Simulation summary

According to rSCAN, hcp Rh [P63/mmc] (at 4.5 GPa) has a mean density of states in a window of roughly ±0.2 eV centred on E_F of 1.622 states/eV per atom and a ⟨v_F⟩ of 3.931 10⁵ m/s.
As measured, GeO2 (P42/mnm) has a formation enthalpy of -580 kJ/mol (α, tetragonal). At the GGA-PBE level, rutile GeO₂ [No. 136] shows an enthalpy of formation of -1.60 eV atom⁻¹.